Computed values

With PBE+D3(BJ), we obtain for neutral Va_Mo in VMoS₄ (P-6m2) (calculated in a cell of 24 atoms) a mean outward displacement of first-shell atoms from the defect site of -0.004 Å and a displacement d_max of the most displaced host atom of 0.036 Å. Calculations on neutral Vac_C in SiC (carborundum) (I4/mmm) (+2% biaxial strain in the (001) plane, 32-atom supercell) with DFT (PBEsol) yield a mean outward displacement of first-shell atoms from the defect site of 0.073 Å and a displacement d_max of the most displaced host atom of 0.088 Å.